| Crystal | Space group | System | Method | Remark | Result |
|---|---|---|---|---|---|
| TiNb4C2N3 | R-3m, no. 166 | - | PBEsol | doubtful | DOS within ~0.2 eV of EF 0.398 states/eV per atom |
| WMoO6 | - | sheet, -1% biaxial strain in its plane | r2SCAN | - | computed min. direct gap 1.153 eV |